corundum V2O3, (11-20) plane strained biaxially by +2%
functional: r²SCAN
remark: doubtful; without LO-TO splitting
highest Γ-point phonon frequency: 544 cm-1

ScIn2AlN4 (R-3m), at 4 GPa
functional: PET-OMAD-S (machine-learned potential)
remark: without LO-TO splitting
highest Γ-point phonon frequency: 655 cm-1

ordered Hg0.4Zn0.6S0.2Se0.8 (R3m, #160), +3.6% biaxial strain parallel to (11-20), zero out-of-plane strain
functional: PBEsol
remark: without LO-TO splitting
highest Γ-point phonon frequency: 273 cm-1

In2HgTe2 (P21/m, #11)
functional: PBEsol
remark: without LO-TO splitting
highest Γ-point phonon frequency: 122 cm-1

Ni3PdIn8 (Pm-3m, #221)
functional: r²SCAN
remark: without LO-TO splitting
highest Γ-point phonon frequency: 190 cm-1

MgLaCuP2 (P3m1, #156), (11-20) plane strained biaxially by -2.4%
functional: PBEsol
remark: without LO-TO splitting
highest Γ-point phonon frequency: 396 cm-1

K2SnMg2Te4 (C2/m, #12), at the lattice parameters of Tl2SnMg2Te4
functional: r²SCAN
remark: without LO-TO splitting
highest Γ-point phonon frequency: 301 cm-1

CuAlCOCl4 (P-1, #2), +1% [100] uniaxial strain, lateral dimensions fixed
functional: r2SCAN+D3(BJ)
remark: without LO-TO splitting
highest Γ-point phonon frequency: 2167 cm-1

Ti3Pt2Si (P4/mmm, #123)
functional: LDA
remark: without LO-TO splitting
highest Γ-point phonon frequency: 369 cm-1

TaNiCu2 (P4mm, #99)
functional: MACE-MPA-0 (machine-learned potential)
remark: doubtful: it relaxed to a cell whose proportions differ from the given one's by over 8%; without LO-TO splitting
highest Γ-point phonon frequency: 211 cm-1

In2Te5 (I4/m)
functional: PBEsol
remark: without LO-TO splitting
highest Γ-point phonon frequency: 187 cm-1

BaCuP (P63/mmc, #194)
functional: PET-MAD-S 1.6 (machine-learned potential)
remark: without LO-TO splitting
highest Γ-point phonon frequency: 218 cm-1